Simulation summary

| Formula | Symmetry | Case | Theory | Remark | Result |
|---|---|---|---|---|---|
| Ca2Mg2ThGe3O12 | I41/acd | - | r2SCAN | - | calculated bandgap energy 4.00 eV |
| cadmium palladium telluride (Cd₁₆PdTe₁₆) | R3m | - | r2SCAN | - | mass per unit volume 5.77 g/cc; atomization energy per atom 2.27 eV per atom |
| potassium manganese aluminum oxide (K₂MnAlO₄) | I4̄ | - | r2SCAN+U | - | mass per unit volume 3.22 g/cc; E_compound − E_competing phases 82 meV atom⁻¹ |
| MnAl | Pnma | - | r2SCAN | - | average vacancy-set energy 1.71 eV |
| aluminum hafnium oxide (Al₂Hf₂O₇) | Fd3̄m | - | r2SCAN | - | mass per unit volume 7.96 g/cc; E_compound − E_competing phases 193 meV atom⁻¹; atomization energy per atom 7.00 eV per atom |
| BaCa2Ru2O7 | Cmc21 | (100) surface | r2SCAN | on (100), with the saddle 1.06 eV below the gas | ΔE‡_diss from H₂O(g) (r²SCAN) 0.00 eV |
| Cu₃B₅O₉ | P2₁2₁2₁ | - | HSE06 | - | calculated bandgap energy 3.42 eV |
| Sc₂Hf₂B₇H | R3̄m | - | r2SCAN | - | ΔHf -0.97 eV per atom |
| sodium barium copper telluride (NaBa₃CuTe₄) | R3m | - | HSE06 | - | calculated lowest direct bandgap 1.65 eV; calculated electronic band gap Eg with SOC included 1.42 eV |
| intermetallic TaCo₆Be | Fm3̄m | (111) slab | RPBE | - | hydrogen adsorption energy calculated with the RPBE functional -0.68 eV; nitrogen adsorption energy calculated with the RPBE functional -0.95 eV; hydrogen adsorption energy minus nitrogen adsorption energy calculated with the RPBE functional 0.27 eV |
| cadmium manganese telluride (CdMn₃Te₄) | P4̄3m | - | HSE06 | - | calculated bandgap energy 2.47 eV |
| Rb2Y3BO4N2 | R-3m | - | r2SCAN+U, at the ground state's structure | - | estimated energy separation from the Ce³⁺ 5d state to the conduction band minimum 0.55 eV |
| sodium tantalum selenide (Na₃TaSe₄) | I4̄3m | (110) slab | r2SCAN+rVV10 | may be polar | surface energy per unit area 0.83 J/m² |
| LiZnN | F-43m | - | r2SCAN+rVV10 | - | magnetic moment per atom 0.00 μB per atom |
| sulvanite-type Cu₃TaSe₄ | - | (100) slab | r2SCAN | may be polar | surface energy per unit area 0.64 J/m² |
| pyrochlore-type Sr₂Bi₂O₇ | - | - | BEEF-vdW | the magnetic order is undecided | largest atomic magnetic moment 0.32 Bohr magnetons; μ_0M_s 0.02 T; magnitude of the spin polarization at the Fermi level 85 %; energy gain of the FM state over the most stable alternative spin configuration -1 meV per magnetic atom |